First-principles data

According to OFR2, Na$_{2}$YBiO$_{4}$ (P2/m, monoclinic) has a hole eff. mass (directional harmonic avg.) of 1.022 m0. According to EV93, SrIn2S4 (I422) has a hole eff. mass (directional harmonic avg.) of 1.045 m0. According to DFT-r2SCAN, InGa$_{2}$P$_{2}$Sb (Imm2, orthorhombic) (remark: doubtful) has a hole eff. mass (directional harmonic avg.) of 0.129 m0. At the DFT (LDA) level, LaAuO3 (Ama2) shows a hole eff. mass (directional harmonic avg.) of 1.652 m0. According to TASK, K$_{2}$Au$_{2}$SeS (Pmc2$_{1}$, orthorhombic) has a hole eff. mass (directional harmonic avg.) of 2.132 m0. According to DFT-r2SCAN, Li$_{2}$HgSiSSe$_{3}$ (Cm, monoclinic) (remark: doubtful) has a hole eff. mass (directional harmonic avg.) of 1.073 m0. At the r2SCAN+D4 level, Ba4TeSe3 (R-3m) shows a hole eff. mass (directional harmonic avg.) of 0.671 m0. At the LMBJ level, K$_{5}$LiO$_{2}$Po (P4/mmm, tetragonal) (remark: doubtful) shows a hole eff. mass (directional harmonic avg.) of 3.140 m0. According to DFT-PBEsol, NaLaSSe (R3m, rhombohedral) has a hole eff. mass (directional harmonic avg.) of 1.288 m0, a G$_{VRH}$ of 22.59 GPa, a polycrystalline Young's modulus (Hill) of 56.70 GPa, a c$_{11}$ of 86.20 GPa and a c$_{12}$ of 27.68 GPa. At the r2SCAN+D3(BJ)-ATM level, RaSnO$_{3}$ (Pm-3m, cubic) (remark: doubtful) shows a hole eff. mass (directional harmonic avg.) of 1.101 m0. According to DFT-r2SCAN, SnHfO$_{3}$ (R3m, rhombohedral) has a hole eff. mass (directional harmonic avg.) of 0.968 m0. At the AM05 level, SnGe$_{2}$SiO$_{8}$ (Cmmm, orthorhombic) shows a hole eff. mass (directional harmonic avg.) of 1.375 m0. According to rVV10, CrAlSe$_{3}$ (Cmc2$_{1}$, orthorhombic) has a hole eff. mass (directional harmonic avg.) of 0.591 m0, a G$_{VRH}$ of 19.50 GPa, a polycrystalline Young's modulus (Hill) of 50.39 GPa, a maximum local spin moment of 2.942 Bohr magnetons and a ν$_{H}$ of 0.292. At the WC level, KBaAs (F-43m, cubic) (remark: doubtful) shows a hole eff. mass (directional harmonic avg.) of 1.186 m0. At the MS0 level, Ca$_{2}$YAgSe$_{4}$ (P2/m, monoclinic) shows a hole eff. mass (directional harmonic avg.) of 0.588 m0. According to DFT-PBEsol, Na$_{2}$Li$_{4}$AsSb (Pmm2, orthorhombic) has a hole eff. mass (directional harmonic avg.) of 0.316 m0. At the DFT-r2SCAN level, Cs$_{2}$MoCl$_{5}$ (P4/mmm, tetragonal) (remark: not the ground state; doubtful) shows a hole eff. mass (directional harmonic avg.) of 2.343 m0. According to DFT (LDA), LiZrRhSn (F-43m) has a hole eff. mass (directional harmonic avg.) of 0.941 m0, a G$_{VRH}$ of 74.79 GPa, a polycrystalline Young's modulus (Hill) of 191.8 GPa, a c$_{11}$ of 212.8 GPa and a c$_{12}$ of 113.7 GPa. According to DFT-PBEsol, Li$_{2}$RhO$_{2}$F (P-3m1, trigonal) (remark: doubtful) has a hole eff. mass (directional harmonic avg.) of 5.683 m0. At the DFT-r2SCAN level, SrAu2SiSSe3 (P1) shows a hole eff. mass (directional harmonic avg.) of 0.592 m0. According to DFT-PBEsol, BaAgAuS2 (Cmme) has a hole eff. mass (directional harmonic avg.) of 0.299 m0, a G$_{VRH}$ of 21.10 GPa, a polycrystalline Young's modulus (Hill) of 56.89 GPa, a ν$_{H}$ of 0.348 and a polycrystalline longitudinal elastic wave velocity v$_{l}$ of 3.456 km/s. According to DFT-PBEsol, GaAl4As5 (I-4m2) has a hole eff. mass (directional harmonic avg.) of 0.203 m0, a G$_{VRH}$ of 40.26 GPa, a polycrystalline Young's modulus (Hill) of 101.7 GPa, a ν$_{H}$ of 0.263 and a calculated Vickers hardness (empirical relation) of 6.079 GPa. At the DFT-r2SCAN level, Ga$_{4}$P$_{2}$AsSb (I-42m, tetragonal) shows a hole eff. mass (directional harmonic avg.) of 0.156 m0. According to DFT (LDA), Ba$_{5}$SSe$_{4}$ (Immm, orthorhombic) has a hole eff. mass (directional harmonic avg.) of 0.427 m0. According to r2SCAN+D3(BJ), Ba$_{2}$SrZn$_{3}$O$_{6}$ (C2, monoclinic) has a hole eff. mass (directional harmonic avg.) of 2.305 m0, a highest Γ-point phonon frequency of the simulation cell of 649.7 1/cm and a mixing enthalpy with respect to P3121 BaZnO$_{2}$ and P3121 SrZnO$_{2}$ of 1.491 meV atom⁻¹. According to DFT-r2SCAN, Mg$_{2}$GeSe$_{4}$ (I-42m, tetragonal) (remark: doubtful) has a hole eff. mass (directional harmonic avg.) of 1.376 m0. According to HSEsol, AuLiCuPSe4 (I-4) has a hole eff. mass (directional harmonic avg.) of 0.815 m0. At the PBEsol+D3(BJ) level, Ca$_{2}$C$_{3}$ (Pnnm, orthorhombic) shows a hole eff. mass (directional harmonic avg.) of 1.342 m0. At the PBEsol+D3 level, CdZn$_{2}$SSe$_{2}$ (I-4m2, tetragonal) shows a hole eff. mass (directional harmonic avg.) of 0.255 m0. According to AM05, LiAlSnPbO6 (R3) (remark: doubtful) has a hole eff. mass (directional harmonic avg.) of 2.023 m0. According to DFT-r2SCAN, KNaRb$_{2}$Se$_{2}$ (P4mm, tetragonal) (remark: doubtful) has a hole eff. mass (directional harmonic avg.) of 1.784 m0. At the DFT (LDA) level, MgCd2STe2 (Cm) (remark: doubtful) shows a hole eff. mass (directional harmonic avg.) of 0.246 m0.